We ran PBEsol on the Mo-Ir-Ni-Zn compound MoIrNiZn in I-4m2 and found that its direction-averaged ρλ is 10.87 10⁻¹⁶ Ω m², its ρ0λ within the basal plane is 9.358 10⁻¹⁶ Ω m², its ρ0 × λ (∥ c) is 16.07 10⁻¹⁶ Ω m² and its νH is 0.365. We ran PBEsol on ScAu₂Sb (scandium gold antimonide) in P4/mmm and found that its direction-averaged ρλ is 11.97 10⁻¹⁶ Ω m², its ρ0λ within the basal plane is 14.45 10⁻¹⁶ Ω m², its ρ0 × λ (∥ c) is 8.907 10⁻¹⁶ Ω m², its νH is 0.385, its longitudinal wave velocity of the polycrystalline aggregate is 3.552 km s⁻¹ and its transverse elastic wave velocity in the polycrystal is 1.538 km s⁻¹. When the Ti-Rh-Pd compound Ti₃Rh₂Pd in P4/mmm is calculated with r2SCAN, the direction-averaged ρλ is 11.24 10⁻¹⁶ Ω m², the ρ0λ within the basal plane is 9.718 10⁻¹⁶ Ω m² and the ρ0 × λ (∥ c) is 16.39 10⁻¹⁶ Ω m². We ran PBEsol on the Ti-Hf-Ni compound Ti₂HfNi in P4/mmm and found that its direction-averaged ρλ is 11.53 10⁻¹⁶ Ω m², its ρ0λ within the basal plane is 11.34 10⁻¹⁶ Ω m², its ρ0 × λ (∥ c) is 11.92 10⁻¹⁶ Ω m², its νH is 0.305, its longitudinal wave velocity of the polycrystalline aggregate is 4.997 km s⁻¹ and its transverse elastic wave velocity in the polycrystal is 2.648 km s⁻¹. When Mo₂GaC (molybdenum gallium carbide) in P-6m2 is calculated with PBEsol, the direction-averaged ρλ is 10.88 10⁻¹⁶ Ω m², the ρ0λ within the basal plane is 8.849 10⁻¹⁶ Ω m², the ρ0 × λ (∥ c) is 20.13 10⁻¹⁶ Ω m², the νH is 0.266, the longitudinal wave velocity of the polycrystalline aggregate is 6.745 km s⁻¹ and the transverse elastic wave velocity in the polycrystal is 3.809 km s⁻¹. When ordered TiSi₀.₅Sn₀.₅ in I-4m2 is calculated with PBEsol, the direction-averaged ρλ is 12.65 10⁻¹⁶ Ω m², the ρ0λ within the basal plane is 13.17 10⁻¹⁶ Ω m², the ρ0 × λ (∥ c) is 11.74 10⁻¹⁶ Ω m², the νH is 0.274, the longitudinal wave velocity of the polycrystalline aggregate is 6.051 km s⁻¹ and the transverse elastic wave velocity in the polycrystal is 3.376 km s⁻¹. When the Ag-Cu-Zn compound Ag₂CuZn in P4mm is calculated with PBEsol, the direction-averaged ρλ is 8.249 10⁻¹⁶ Ω m², the ρ0λ within the basal plane is 7.783 10⁻¹⁶ Ω m², the ρ0 × λ (∥ c) is 9.374 10⁻¹⁶ Ω m², the νH is 0.379, the longitudinal wave velocity of the polycrystalline aggregate is 4.162 km s⁻¹ and the transverse elastic wave velocity in the polycrystal is 1.838 km s⁻¹. We ran PBEsol on V₂GaC (vanadium gallium carbide) in R-3m and found that its direction-averaged ρλ is 11.95 10⁻¹⁶ Ω m², its ρ0λ within the basal plane is 12.11 10⁻¹⁶ Ω m², its ρ0 × λ (∥ c) is 11.64 10⁻¹⁶ Ω m², its νH is 0.273, its longitudinal wave velocity of the polycrystalline aggregate is 6.928 km s⁻¹ and its transverse elastic wave velocity in the polycrystal is 3.871 km s⁻¹. When the Ta-Rh-Ru compound TaRh₂Ru in P4/mmm is calculated with PBEsol, the direction-averaged ρλ is 7.147 10⁻¹⁶ Ω m², the ρ0λ within the basal plane is 7.639 10⁻¹⁶ Ω m², the ρ0 × λ (∥ c) is 6.333 10⁻¹⁶ Ω m², the νH is 0.267, the longitudinal wave velocity of the polycrystalline aggregate is 6.031 km s⁻¹ and the transverse elastic wave velocity in the polycrystal is 3.402 km s⁻¹. When AlSnS₂ (aluminum tin sulfide) in R-3m is calculated with PBEsol, the direction-averaged ρλ is 24.80 10⁻¹⁶ Ω m², the ρ0λ within the basal plane is 20.45 10⁻¹⁶ Ω m², the ρ0 × λ (∥ c) is 43.17 10⁻¹⁶ Ω m² and the νH is 0.329. We ran PBEsol on Ti2VNi in P4/mmm and found that its direction-averaged ρλ is 7.003 10⁻¹⁶ Ω m², its ρ0λ within the basal plane is 6.059 10⁻¹⁶ Ω m², its ρ0 × λ (∥ c) is 10.17 10⁻¹⁶ Ω m² and its νH is 0.366. When the V-Ir-Al compound VIrAl₂ in P4/mmm is calculated with PBEsol, the direction-averaged ρλ is 9.981 10⁻¹⁶ Ω m², the ρ0λ within the basal plane is 7.938 10⁻¹⁶ Ω m², the ρ0 × λ (∥ c) is 20.57 10⁻¹⁶ Ω m², the νH is 0.329, the longitudinal wave velocity of the polycrystalline aggregate is 5.725 km s⁻¹ and the transverse elastic wave velocity in the polycrystal is 2.888 km s⁻¹. We ran PBEsol on SrCaRhGa in R3m and found that its direction-averaged ρλ is 16.92 10⁻¹⁶ Ω m², its ρ0λ within the basal plane is 15.94 10⁻¹⁶ Ω m², its ρ0 × λ (∥ c) is 19.31 10⁻¹⁶ Ω m², its νH is 0.362, its longitudinal wave velocity of the polycrystalline aggregate is 3.160 km s⁻¹ and its transverse elastic wave velocity in the polycrystal is 1.470 km s⁻¹. We ran PBEsol on the Sr-Zr-Pt compound SrZrPt₂ in P4/mmm and found that its direction-averaged ρλ is 14.19 10⁻¹⁶ Ω m², its ρ0λ within the basal plane is 13.03 10⁻¹⁶ Ω m², its ρ0 × λ (∥ c) is 17.24 10⁻¹⁶ Ω m², its νH is 0.328, its longitudinal wave velocity of the polycrystalline aggregate is 3.654 km s⁻¹ and its transverse elastic wave velocity in the polycrystal is 1.849 km s⁻¹. When the Ca-Ir-Ga-Zn compound CaIrGaZn in R3m is calculated with PBEsol, the direction-averaged ρλ is 13.88 10⁻¹⁶ Ω m², the ρ0λ within the basal plane is 10.44 10⁻¹⁶ Ω m², the ρ0 × λ (∥ c) is 40.62 10⁻¹⁶ Ω m², the νH is 0.347, the longitudinal wave velocity of the polycrystalline aggregate is 3.724 km s⁻¹ and the transverse elastic wave velocity in the polycrystal is 1.803 km s⁻¹. When AlZrZn2 in P4/mmm is calculated with PBEsol, the direction-averaged ρλ is 10.44 10⁻¹⁶ Ω m², the ρ0λ within the basal plane is 8.432 10⁻¹⁶ Ω m², the ρ0 × λ (∥ c) is 19.90 10⁻¹⁶ Ω m², the νH is 0.325, the longitudinal wave velocity of the polycrystalline aggregate is 4.945 km s⁻¹ and the transverse elastic wave velocity in the polycrystal is 2.520 km s⁻¹. When Lu₂NO in R-3m is calculated with PBEsol, the direction-averaged ρλ is 11.95 10⁻¹⁶ Ω m², the ρ0λ within the basal plane is 11.27 10⁻¹⁶ Ω m², the ρ0 × λ (∥ c) is 13.60 10⁻¹⁶ Ω m², the νH is 0.214, the longitudinal wave velocity of the polycrystalline aggregate is 5.351 km s⁻¹ and the transverse elastic wave velocity in the polycrystal is 3.227 km s⁻¹. When the Ni-Cu-Al compound NiCu₂Al in P4/mmm is calculated with PBEsol, the direction-averaged ρλ is 7.596 10⁻¹⁶ Ω m², the ρ0λ within the basal plane is 7.273 10⁻¹⁶ Ω m², the ρ0 × λ (∥ c) is 8.339 10⁻¹⁶ Ω m² and the νH is 0.328. We ran PBEsol on LaPtTe (lanthanum platinum telluride) in P-6m2 and found that its direction-averaged ρλ is 16.44 10⁻¹⁶ Ω m², its ρ0λ within the basal plane is 26.49 10⁻¹⁶ Ω m², its ρ0 × λ (∥ c) is 9.350 10⁻¹⁶ Ω m², its νH is 0.302, its longitudinal wave velocity of the polycrystalline aggregate is 3.873 km s⁻¹ and its transverse elastic wave velocity in the polycrystal is 2.063 km s⁻¹. When Ge3C in P3m1 (-2.4% biaxial strain in the (10-10) plane, other dimensions held) is calculated with PBEsol (remark: doubtful), the direction-averaged ρλ is 24.92 10⁻¹⁶ Ω m². We ran r2SCAN on TiV₃C₂ (titanium vanadium carbide) in P3m1 (lattice parameters set to TiTa₃C₂ values) and found that its direction-averaged ρλ is 23.03 10⁻¹⁶ Ω m², its ρ0λ within the basal plane is 19.46 10⁻¹⁶ Ω m² and its ρ0 × λ (∥ c) is 36.39 10⁻¹⁶ Ω m². We ran PBEsol on BaPdP (barium palladium phosphide) in P-6m2 and found that its direction-averaged ρλ is 17.07 10⁻¹⁶ Ω m², its ρ0λ within the basal plane is 11.93 10⁻¹⁶ Ω m², its ρ0 × λ (∥ c) is 121.9 10⁻¹⁶ Ω m², its νH is 0.322, its longitudinal wave velocity of the polycrystalline aggregate is 4.269 km s⁻¹ and its transverse elastic wave velocity in the polycrystal is 2.186 km s⁻¹. We ran PBEsol on ZnZr₂N (zinc zirconium nitride) in R-3m and found that its direction-averaged ρλ is 14.10 10⁻¹⁶ Ω m², its ρ0λ within the basal plane is 13.00 10⁻¹⁶ Ω m², its ρ0 × λ (∥ c) is 16.94 10⁻¹⁶ Ω m², its νH is 0.309, its longitudinal wave velocity of the polycrystalline aggregate is 5.573 km s⁻¹ and its transverse elastic wave velocity in the polycrystal is 2.931 km s⁻¹. We ran PBEsol on Y₂SiSe in P4/mmm and found that its direction-averaged ρλ is 32.52 10⁻¹⁶ Ω m², its ρ0λ within the basal plane is 32.45 10⁻¹⁶ Ω m², its ρ0 × λ (∥ c) is 32.65 10⁻¹⁶ Ω m², its νH is 0.255, its longitudinal wave velocity of the polycrystalline aggregate is 5.290 km s⁻¹ and its transverse elastic wave velocity in the polycrystal is 3.035 km s⁻¹.